Calculated properties

When a surface Ti atom (bonded to 5 N and H, and to C of the adsorbate; 0.1 Å below the adsorbate-free surface's top heavy atom) beside intact adsorbed GaEt3 on bare, unpassivated (100) TiN (coverage = 0.86/nm2) is calculated with RPBE ΔSCF on r2SCAN+rVV10 geometries (remark: its lab check passed, but had no case like this; its calibration, in a metal, may not carry over), the core-level Ti 2p3/2 binding energy (from the Fermi level, calibrated to one measured line) is 454.81 eV.